Calculated properties

monoclinic MoWVReTe8 (Cm)
functional: PET-OMat-S (machine-learned potential)
remark: doubtful: it includes the strain energy of another functional's geometry
mixing energy relative to Mo2VReTe8 and W2VReTe8 in the Imm2 structure: -0.508 meV atom⁻¹